DFT results

When As4CdGa4S in No. 160 is calculated with r2SCAN, the magnetic moment is 0.00 μB per atom. When GaKNa2S3 in No. 14 is calculated with r2SCAN, the magnetic moment is 0.00 μB per atom. When Bi3OSr5 in No. 62 is calculated with r²SCAN+rVV10, the magnetic moment is 0.00 μB per atom. We ran r2SCAN on Co4Ni7Cu in P-3m1 (remark: the magnetic order is undecided) and found that its magnetic moment is 1.03 μB per atom. When Al4CaW2 in No. 139 is calculated with r2SCAN, the magnetic moment is 0.00 μB per atom. We ran r2SCAN on GeMn5 in No. 65 (remark: the magnetic order is undecided) and found that its magnetic moment is 0.00 μB per atom. When YAu2 in Imma is calculated with r2SCAN, the magnetic moment is 0.00 μB per atom. When Ba2HoNbO6 in No. 225 is calculated with r²SCAN0 (remark: 4f moments left out), the magnetic moment is 0.00 μB per atom. We ran r²SCAN+U on CuO8P2Pb2 in No. 12 and found that its magnetic moment is 0.00 μB per atom. When Sc4TiN5 in I4/m is calculated with r2SCAN, the magnetic moment is 0.00 μB per atom. We ran HSE06 on Al3InP4 in No. 215 and found that its magnetic moment is 0.00 μB per atom. When CoMn2Pb3 in No. 65 is calculated with r2SCAN, the magnetic moment is 1.55 μB per atom.